{"compound": "α-quartz SiO2", "space_group": "P3221", "system": "at 4.5 GPa", "method": "PET-OMAD-S (machine-learned potential)", "incompressibility [GPa]": 54, "experiment": "SiO2 (quartz, P3121) at ambient pressure: bulk modulus = 36.5 GPa"}
{"compound": "MgHg6Se6Te", "space_group": "R3m", "method": "PET-OMat-S+D3(BJ) (machine-learned potential)", "incompressibility [GPa]": 46}